Simulation summary

At the ωB97M-V/SMD//B3LYP-D4 level, the fourth transition state in the aqueous cleavage of the Si-N bond of Si(NH2)2(OH)-NH2 (a cluster model of silicon nitride) by HO2⁻ (keeping its O-O bond) (3 further explicit waters, etchant at 1 mol/L, associative path; at this point: Si-N breaks) shows a Si–N(leaving group) Wiberg bond index of 0.10, a partial charge on the central Si from IAO population analysis of 1.77 e and an IAO partial charge of the leaving nitrogen atom of -0.84 e.
According to ωB97M-V/SMD//B3LYP-D4, the second transition state in the aqueous cleavage of the Si-N bond of SiF3-N(SiH3)2 (a cluster model of silicon nitride) by water (2 further explicit waters, in pure water, associative path; at this point: Si-O forms) has a Si–N(leaving group) Wiberg bond index of 0.71, a partial charge on the central Si from IAO population analysis of 1.97 e, an IAO partial charge of the leaving nitrogen atom of -1.35 e and a Wiberg bond index (WBI) for the incipient Si–O bond of 0.07.
According to ωB97M-V/SMD//B3LYP-D4, the second transition state in the aqueous cleavage of the Si-N bond of Si(OSiH3)2(NH2)-NHSiH3 (a cluster model of silicon oxynitride) by H2F3⁻ (3 further explicit waters, etchant at 1 mol/L, associative path; at this point: H transfer) has a Si–N(leaving group) Wiberg bond index of 0.64, a partial charge on the central Si from IAO population analysis of 1.86 e and an IAO partial charge of the leaving nitrogen atom of -1.09 e.
According to ωB97M-V/SMD//B3LYP-D4, the third intermediate in the aqueous cleavage of the Si-N bond of SiF3-NHSi(NH2)3 (a cluster model of silicon nitride) by OH⁻ (3 further explicit waters, etchant at 1 mol/L, associative path; at this point: adduct) has a Si–N(leaving group) Wiberg bond index of 0.36, a partial charge on the central Si from IAO population analysis of 1.95 e, an IAO partial charge of the leaving nitrogen atom of -0.95 e and a Wiberg bond order of the new Si–O bond of 0.94.
According to ωB97M-V/SMD//B3LYP-D4, aqueous Si(SiH3)3-NHSiH3 (before any attack on the bond shown by the dash) has a Si–N(leaving group) Wiberg bond index of 0.82, a partial charge on the central Si from IAO population analysis of 0.42 e, an IAO partial charge of the leaving nitrogen atom of -1.16 e, a highest occupied MO energy of -8.790 eV and a LUMO energy (may be a diffuse state) of 0.885 eV.
At the ωB97M-V/SMD//B3LYP-D4 level, the second intermediate in the aqueous cleavage of the Si-N bond of SiF3-N(SiH3)2 (a cluster model of silicon nitride) by water (no further explicit waters, etchant at 1 mol/L, associative path; at this point: adduct) shows a Si–N(leaving group) Wiberg bond index of 0.41, a partial charge on the central Si from IAO population analysis of 2.01 e, an IAO partial charge of the leaving nitrogen atom of -1.10 e and a Wiberg bond order of the new Si–O bond of 0.73.
At the ωB97M-V/SMD//B3LYP-D4 level, the second intermediate minimum on the reaction profile for Si–N scission by H2F3⁻ in the water-solvated silicon nitride model cluster Si(NHSiH3)(NH2)2-NHSiH3 (3 further explicit waters, etchant at 1 mol/L, associative path; at this point: adduct) shows a Si–N(leaving group) Wiberg bond index of 0.79, a partial charge on the central Si from IAO population analysis of 1.77 e, an IAO partial charge of the leaving nitrogen atom of -1.17 e and a Wiberg bond order of the new Si–F bond of 0.46.
According to ωB97M-V/SMD//B3LYP-D4, the third transition state in the aqueous cleavage of the Si-N bond of Si(NH2)F2-NHSiH3 (a cluster model of silicon nitride) by H2PO4⁻ (3 further explicit waters, etchant at 1 mol/L, associative path; at this point: H transfer) has a Si–N(leaving group) Wiberg bond index of 0.57, a partial charge on the central Si from IAO population analysis of 1.86 e and an IAO partial charge of the leaving nitrogen atom of -1.07 e.